Calculated properties

Task: estimate the DFT (r2SCAN) result for Fe4CoPdMn2 (space group I4/mmm).
Answer: total magnetic moment per atom 2.4 Bohr magnetons per atom

Q: What does DFT-LDA give for Pt4PdNi5 (space group P4/mmm)?
A: The ΔEf is -0.1 eV atom⁻¹.

Q: What does DFT (PBEsol) give for Cd2BiPS6 (space group Cmc21) (remark: doubtful)?
A: The orientationally averaged effective hole mass (harmonic average) is 0.884 mₑ.

Q: What does SevenNet-l3i5 (machine-learned potential) give for RbKOsO2F4 (space group Cm) (at 8 GPa)?
A: The mean atomic volume is 14 A^3/atom.